When an N atom (bonded to N and C, and to Hf of the surface) of intact adsorbed benzotriazole on amorphous HfO2 with 6.7 OH per nm² (coverage 0.84 per nm²) is calculated with r²SCAN ΔSCF on r²SCAN+rVV10 geometries (remark: not checked against measurements; one small patch, and a learned potential made the glass), the core-level N 1s binding-energy shift (relative to N bonded to N and C in gaseous benzotriazole) is -0.53 eV, the initial-state part of the N 1s shift (relative to N bonded to N and C in gaseous benzotriazole) is 0.90 eV and the final-state (screening) part of the N 1s shift (relative to N bonded to N and C in gaseous benzotriazole) is -1.43 eV.
When an O atom (bonded to 1 In, 1 Ga and 1 Zn; to 2 In, 1 Ga and 1 Zn without the defect; 1.97 Å from the defect) at an O vacancy (charge +2; the missing O was bonded to 1 In, 1 Ga and 2 Zn; nearest metals Zn at 1.9 Å, Ga at 2.4 Å, Zn at 2.5 Å, In at 2.6 Å and Ga at 3.4 Å) in non-crystalline InGaZnO$_4$ is calculated with LAK on r²SCAN geometries (remark: such values missed their lab check; a learned potential made the glass; includes a lasting rearrangement of the glass), the quadrupole coupling C_Q of ¹⁷O is 4.57 MHz.
When cubic Ir (Fm$\bar{3}$m) ((111)[1$\bar{1}$0] shear loading, all other σ$_{ij}$ = 0) is calculated with DFT (r2SCAN), the distance between the Ir-Ir neighbours that the load stretches most (at 0% shear strain) is 2.718 Å, the distance between the Ir-Ir neighbours that the load stretches most (at 1.4% shear strain) is 2.733 Å, the distance between the Ir-Ir neighbours that the load stretches most (at 3.5% shear strain) is 2.758 Å, the distance between the Ir-Ir neighbours that the load stretches most (at 7% shear strain) is 2.805 Å and the distance between the Ir-Ir neighbours that the load stretches most (at 10.5% shear strain) is 2.858 Å.
When an In atom (bonded to 6 O; 3.76 Å from the defect) at interstitial H (charge -1; as H on metal; nearest metals In at 1.9 Å, In at 2.2 Å, In at 2.5 Å, In at 3.4 Å and In at 3.6 Å) in amorphous In-Ga-Zn oxide (In:Ga:Zn = 10:1:1) is calculated with DFT (r2SCAN) (remark: not checked against measurements; a learned potential made the glass; usually not the lowest form at this charge; includes a lasting rearrangement of the glass; without the cell's charged background, about 0.2 eV higher per unit of positive charge; with the core hole its sign may differ), the initial-state In 1s binding-energy shift (relative to its element's mean in the defect-free film) is -0.08 eV and the initial-state In 1s binding-energy shift (relative to the same atom without the defect) is 0.10 eV.
When one He atom in phosphorus-doped oxide (PSG) with 1 P per 8 Si (Si$_{32}$P$_4$O$_{74}$ cell) is calculated with transition-state theory on rev-vdW-DF2 on r²SCAN+rVV10 geometries (remark: not checked against measurements; the glass is a bond-switching model; uncertain by an order of magnitude or more; a real film may be far more permeable), the log10 of the permeability in mol/(m s Pa) (dilute gas, 25 °C, median over 5 cells) is -17.7, the log10 of the permeability in mol/(m s Pa) (dilute gas, 200 °C, median over 5 cells) is -16.0, the log10 of the permeability in mol/(m s Pa) (dilute gas, 400 °C, median over 5 cells) is -15.2 and the log10 of the permeability in mol/(m s Pa) (dilute gas, 900 °C, median over 5 cells) is -14.2.
We ran optB88-vdW//rev-vdW-DF2 on the elementary step SiH$_2$Cl$_2$* + * → SiHCl$_2$* + H* on W(110) (remark: the same calculation in rev-vdW-DF2 missed its lab check; it probably has a faster way to split) and found that its activation barrier from the adsorbed reactant is 0.05 eV and its energy of the transition state relative to the gas-phase reactant is -2.51 eV.
We ran RPBE on r²SCAN geometries on Si migration by the vacancy mechanism in NiAl (Pm-3m) (on Al's site, paired with a vacancy of Al) (remark: not checked against measurements; an upper bound; activation energies built on it missed their lab check) and found that its migration barrier (in all three dimensions) is 1.67 eV and its top of the highest hop in which the guest moves (above the lowest guest-vacancy pair) is 1.58 eV.
We ran transition-state theory on HSE06-D3(BJ)//r²SCAN+rVV10 on MoCl5 adsorbed on a full inhibitor layer of butanethiol (bound by BuSH + OH* → C4H9S* + H2O; 2.7 per nm²) on a-TiO$_2$ slab with 4.1 surface OH per nm² (simulation cell cross-section 1.46 nm²) (remark: not checked against measurements; one patch of a glass that a learned potential made; with estimated vibrations) and found that its Arrhenius activation energy of molecular desorption (400 °C) is 1.74 eV, its log10 of the rate constant of molecular desorption in s⁻¹ (250 °C) is 1.8, its log10 of the rate constant of molecular desorption in s⁻¹ (400 °C) is 5.5 and its log10 of the rate constant of molecular desorption in s⁻¹ (550 °C) is 7.9.
We ran PBE0-D3(BJ)//ωB97X-D3(BJ) on gaseous InH2(NHtBu) (name: (tert-butylamido)dihydridoindium) (remark: not checked against measurements) and found that its vertical ionization energy is 8.05 eV, its adiabatic ionization energy is 7.50 eV, its adiabatic electron affinity is 0.43 eV and its anion vertical detachment energy is 1.14 eV.
We ran one-shot HSE06 on r²SCAN+rVV10 orbitals and geometries on an unsupported 10-cation-layer Hf$_{0.5}$Zr$_{0.5}$O$_2$ ($\bar{1}$11) slab cleaved from the monoclinic P21/c phase (Hf and Zr ordered on alternating planes, unpassivated) (remark: not checked against measurements) and found that its surface energy (mean of both faces) is 1.08 J/m2 and its energy relative to the bulk monoclinic (P21/c) phase is 148.0 meV per cation.
We ran DFT (r2SCAN) on the Σ9 (771)/(-5-57)[1-10] asymmetric tilt grain boundary in rock-salt TiN (remark: not checked against measurements) and found that its work of cleaving the perfect crystal on the boundary's planes is 6.29 J/m².
When aqueous-phase Y–O bond scission by HF + H$_3$O⁺ in the Y$_2$O$_3$ model cluster YF$_2$(H$_2$O)-OY(OH)$_2$(H$_2$O) (pathway with the new ligand coordinating to the metal first, 3 additional explicit waters, preformed etchant complex at 1 mol/L) is calculated with ωB97M-V/SMD//B3LYP-D4 (remark: this method missed its lab check; the change with temperature is unreliable; the metal has fewer neighbors than in many solids, so may react far more easily than its film; the metal may hold too few waters; ωB97M-V's barriers on metals are below measured ones; forms with a further bridge, which can be much lower, were left out), the Gibbs energy barrier at 80 °C (largest rise from the reactants or any minimum reached first) is 44.2 kJ/mol and the log10 of the Eyring rate per bond in s⁻¹ (80 °C, 1 mol/L of preassociated etchant) is 6.3.